First-principles data

| Formula | Space group | System | Theory | Remark | Result |
|---|---|---|---|---|---|
| monoclinic zirconia | P21/c, no. 14 | Cl_O–O_i pair, lowest formation energy configuration for each q | r²SCAN | not checked against measurements | minimum eigenvalue of the elastic dipole tensor P(q = -1), electron chemical potential at the VBM (positive for a defect that expands the host) 3.3 eV; second-largest principal value of the elastic dipole tensor Pij at q = -1 with the Fermi level at the valence band edge (positive sign for expansion) 12.7 eV; highest principal component of the elastic dipole tensor, P_max (charge state -1, Fermi level at the valence band maximum, positive for expansion of the host) 19.7 eV |
| o-hafnium oxide | Pca21, no. 29 | Si_Hf–H_i pair, lowest formation energy configuration for each q | HSE06 | not checked against measurements | minimum eigenvalue of the elastic dipole tensor P(q = +1), electron chemical potential at the VBM (positive for a defect that expands the host) -14.0 eV; second-largest principal value of the elastic dipole tensor Pij at q = +1 with the Fermi level at the valence band edge (positive sign for expansion) -3.5 eV; highest principal component of the elastic dipole tensor, P_max (charge state +1, Fermi level at the valence band maximum, positive for expansion of the host) 10.7 eV |
| wurtzite aluminum nitride | - | P_N, lowest formation energy configuration for each q | HSE06 | not checked against measurements | minimum eigenvalue of the elastic dipole tensor P(q = +2), electron chemical potential at the VBM (positive for a defect that expands the host) 3.9 eV; second-largest principal value of the elastic dipole tensor Pij at q = +2 with the Fermi level at the valence band edge (positive sign for expansion) 17.7 eV; highest principal component of the elastic dipole tensor, P_max (charge state +2, Fermi level at the valence band maximum, positive for expansion of the host) 31.9 eV |
| rock-salt TiC | Fm-3m | interstitial O, in the lowest form on its migration path | PBEsol | not checked against measurements | lowest principal elastic dipole moment (positive sign: defect expands the lattice) 5.9 eV; median of the three elastic dipole tensor eigenvalues (positive when the crystal tends to expand) 5.9 eV; P1 (elastic dipole principal values ordered P1 ≥ P2 ≥ P3, positive for dilatation of the crystal) 24.8 eV |
| tetragonal germanium dioxide | - | F_O–N_O pair, lowest formation energy configuration for each q | r²SCAN | the supercell may bias an open shell's anisotropy; not checked against measurements | minimum eigenvalue of the elastic dipole tensor P(q = +1), electron chemical potential at the VBM (positive for a defect that expands the host) -1.3 eV; second-largest principal value of the elastic dipole tensor Pij at q = +1 with the Fermi level at the valence band edge (positive sign for expansion) 7.4 eV; highest principal component of the elastic dipole tensor, P_max (charge state +1, Fermi level at the valence band maximum, positive for expansion of the host) 11.7 eV |
| InGaZnO4 (IGZO) | P2/m, no. 10 | Cr_i, no cation disorder, lowest-energy geometry found on the diffusion pathway | PBEsol | depends on the cell's size; a rival form or path lies close; the supercell may bias an open shell's anisotropy; not checked against measurements | minimum eigenvalue of the elastic dipole tensor P(q = +3), electron chemical potential at the VBM (positive for a defect that expands the host) 6.9 eV; second-largest principal value of the elastic dipole tensor Pij at q = +3 with the Fermi level at the valence band edge (positive sign for expansion) 13.6 eV; highest principal component of the elastic dipole tensor, P_max (charge state +3, Fermi level at the valence band maximum, positive for expansion of the host) 51.3 eV |
| zincblende zinc selenide | - | H_i, in the lowest-lying minimum on its diffusion path | PBEsol | not checked against measurements | minimum eigenvalue of the elastic dipole tensor P(q = +1), electron chemical potential at the VBM (positive for a defect that expands the host) 5.4 eV; second-largest principal value of the elastic dipole tensor Pij at q = +1 with the Fermi level at the valence band edge (positive sign for expansion) 5.4 eV; highest principal component of the elastic dipole tensor, P_max (charge state +1, Fermi level at the valence band maximum, positive for expansion of the host) 7.5 eV |
| cubic diamond (carbon) | - | Ge_C–O_C pair, lowest formation energy configuration for each q | HSE06 | - | minimum eigenvalue of the elastic dipole tensor P(q = -1), electron chemical potential at the VBM (positive for a defect that expands the host) 6.5 eV; second-largest principal value of the elastic dipole tensor Pij at q = -1 with the Fermi level at the valence band edge (positive sign for expansion) 48.3 eV; highest principal component of the elastic dipole tensor, P_max (charge state -1, Fermi level at the valence band maximum, positive for expansion of the host) 67.5 eV |
| alpha-Al2O3 | R-3c | Rh on Al's site, in its lowest form at each charge | r²SCAN | the supercell may bias an open shell's anisotropy; not checked against measurements | minimum eigenvalue of the elastic dipole tensor P(q = +1), electron chemical potential at the VBM (positive for a defect that expands the host) 6.5 eV; second-largest principal value of the elastic dipole tensor Pij at q = +1 with the Fermi level at the valence band edge (positive sign for expansion) 6.5 eV; highest principal component of the elastic dipole tensor, P_max (charge state +1, Fermi level at the valence band maximum, positive for expansion of the host) 13.8 eV |
| zincblende SiGe | F-43m, no. 216 | B_i, alloy with ordered site occupancies, energetically preferred defect structure taken separately for each charge | r²SCAN | not checked against measurements | minimum eigenvalue of the elastic dipole tensor P(q = +1), electron chemical potential at the VBM (positive for a defect that expands the host) -1.3 eV; second-largest principal value of the elastic dipole tensor Pij at q = +1 with the Fermi level at the valence band edge (positive sign for expansion) 0.8 eV; highest principal component of the elastic dipole tensor, P_max (charge state +1, Fermi level at the valence band maximum, positive for expansion of the host) 0.8 eV |
| rutile tin dioxide | P42/mnm, no. 136 | V_Sn–H_i pair, lowest formation energy configuration for each q | HSE06 | the supercell may bias an open shell's anisotropy; not checked against measurements | minimum eigenvalue of the elastic dipole tensor P(q = -2), electron chemical potential at the VBM (positive for a defect that expands the host) 2.4 eV; second-largest principal value of the elastic dipole tensor Pij at q = -2 with the Fermi level at the valence band edge (positive sign for expansion) 7.5 eV; highest principal component of the elastic dipole tensor, P_max (charge state -2, Fermi level at the valence band maximum, positive for expansion of the host) 15.2 eV |
| 4H-silicon carbide | P63mc, no. 186 | F_C–P_C pair, lowest formation energy configuration for each q | HSE06 | not checked against measurements | lowest principal elastic dipole moment at charge 0 (positive sign: defect expands the lattice) 3.2 eV; P2 (q = 0), elastic dipole tensor eigenvalue with P1 ≤ P2 ≤ P3 (positive for expansion) 22.1 eV; maximum eigenvalue of the elastic dipole tensor Pij for q = 0 (positive = expansive) 47.9 eV |
| β-silicon nitride | - | P_N, lowest formation energy configuration for each q | DD-r2SCAN | not checked against measurements | minimum eigenvalue of the elastic dipole tensor P(q = +2), electron chemical potential at the VBM (positive for a defect that expands the host) -1.0 eV; second-largest principal value of the elastic dipole tensor Pij at q = +2 with the Fermi level at the valence band edge (positive sign for expansion) 30.7 eV; highest principal component of the elastic dipole tensor, P_max (charge state +2, Fermi level at the valence band maximum, positive for expansion of the host) 30.7 eV |
| MgO (magnesium oxide) | Fm-3m, no. 225 | V_Mg–V_Mg pair, lowest formation energy configuration for each q | HSE06 | the pair may not be bound; the supercell may bias an open shell's anisotropy; not checked against measurements | minimum eigenvalue of the elastic dipole tensor P(q = -3), electron chemical potential at the VBM (positive for a defect that expands the host) 9.1 eV; second-largest principal value of the elastic dipole tensor Pij at q = -3 with the Fermi level at the valence band edge (positive sign for expansion) 12.0 eV; highest principal component of the elastic dipole tensor, P_max (charge state -3, Fermi level at the valence band maximum, positive for expansion of the host) 13.3 eV |
| zinc-blende ZnS | F-43m | vacancy of S next to interstitial H, in its lowest form at each charge | HSE06 | not checked against measurements | minimum eigenvalue of the elastic dipole tensor P(q = -1), electron chemical potential at the VBM (positive for a defect that expands the host) -7.5 eV; second-largest principal value of the elastic dipole tensor Pij at q = -1 with the Fermi level at the valence band edge (positive sign for expansion) -7.3 eV; highest principal component of the elastic dipole tensor, P_max (charge state -1, Fermi level at the valence band maximum, positive for expansion of the host) -0.7 eV |
| HfZrO4 (HZO) | Pc, no. 7 | Ca_i, alloy with ordered site occupancies, in the most stable geometry found along its diffusion pathway | PBEsol | depends on the cell's size; a rival form or path lies close; not checked against measurements | minimum eigenvalue of the elastic dipole tensor P(q = +2), electron chemical potential at the VBM (positive for a defect that expands the host) 21.1 eV; second-largest principal value of the elastic dipole tensor Pij at q = +2 with the Fermi level at the valence band edge (positive sign for expansion) 25.4 eV; highest principal component of the elastic dipole tensor, P_max (charge state +2, Fermi level at the valence band maximum, positive for expansion of the host) 28.2 eV |
| zircon (ZrSiO4) | - | Y_Zr, lowest formation energy configuration for each q | DD-r2SCAN | the supercell may bias an open shell's anisotropy; not checked against measurements | lowest principal elastic dipole moment at charge 0 (positive sign: defect expands the lattice) 11.9 eV; P2 (q = 0), elastic dipole tensor eigenvalue with P1 ≤ P2 ≤ P3 (positive for expansion) 13.9 eV; maximum eigenvalue of the elastic dipole tensor Pij for q = 0 (positive = expansive) 17.6 eV |
| θ-copper dialuminide | I4/mcm, no. 140 | Rh_Cu | PBEsol | not checked against measurements | lowest principal elastic dipole moment (positive sign: defect expands the lattice) 1.8 eV; median of the three elastic dipole tensor eigenvalues (positive when the crystal tends to expand) 1.8 eV; P1 (elastic dipole principal values ordered P1 ≥ P2 ≥ P3, positive for dilatation of the crystal) 2.3 eV |
| wurtzite gallium nitride | - | Rh_Ga, lowest formation energy configuration for each q | r²SCAN | not checked against measurements | minimum eigenvalue of the elastic dipole tensor P(q = +1), electron chemical potential at the VBM (positive for a defect that expands the host) -0.6 eV; second-largest principal value of the elastic dipole tensor Pij at q = +1 with the Fermi level at the valence band edge (positive sign for expansion) 3.8 eV; highest principal component of the elastic dipole tensor, P_max (charge state +1, Fermi level at the valence band maximum, positive for expansion of the host) 10.2 eV |
| HfSiO4 | I41/amd | Bi on Hf's site, in its lowest form at each charge | HSE06 | not checked against measurements | minimum eigenvalue of the elastic dipole tensor P(q = -1), electron chemical potential at the VBM (positive for a defect that expands the host) 20.8 eV; second-largest principal value of the elastic dipole tensor Pij at q = -1 with the Fermi level at the valence band edge (positive sign for expansion) 20.8 eV; highest principal component of the elastic dipole tensor, P_max (charge state -1, Fermi level at the valence band maximum, positive for expansion of the host) 22.0 eV |
| WC-type tantalum nitride | - | O_N–V_N pair, in the lowest-lying minimum on its diffusion path | RPBE | a rival form or path lies close; not checked against measurements | lowest principal elastic dipole moment (positive sign: defect expands the lattice) -0.2 eV; median of the three elastic dipole tensor eigenvalues (positive when the crystal tends to expand) -0.2 eV; P1 (elastic dipole principal values ordered P1 ≥ P2 ≥ P3, positive for dilatation of the crystal) 4.1 eV |
| beta-gallium oxide | - | C_O–Mg_Ga pair, lowest formation energy configuration for each q | HSE06 | the pair may not be bound; the supercell may bias an open shell's anisotropy; not checked against measurements | minimum eigenvalue of the elastic dipole tensor P(q = -2), electron chemical potential at the VBM (positive for a defect that expands the host) 14.0 eV; second-largest principal value of the elastic dipole tensor Pij at q = -2 with the Fermi level at the valence band edge (positive sign for expansion) 14.8 eV; highest principal component of the elastic dipole tensor, P_max (charge state -2, Fermi level at the valence band maximum, positive for expansion of the host) 16.5 eV |
| C54 titanium disilicide | - | In_Ti | r²SCAN | not checked against measurements | lowest principal elastic dipole moment (positive sign: defect expands the lattice) 5.6 eV; median of the three elastic dipole tensor eigenvalues (positive when the crystal tends to expand) 10.9 eV; P1 (elastic dipole principal values ordered P1 ≥ P2 ≥ P3, positive for dilatation of the crystal) 13.5 eV |
| alpha-titanium | - | Au_Ti–V_Ti pair, in the lowest-lying minimum on its diffusion path | PBEsol | a rival form or path lies close; this method missed its lab check | lowest principal elastic dipole moment (positive sign: defect expands the lattice) -7.9 eV; median of the three elastic dipole tensor eigenvalues (positive when the crystal tends to expand) -6.3 eV; P1 (elastic dipole principal values ordered P1 ≥ P2 ≥ P3, positive for dilatation of the crystal) -4.3 eV |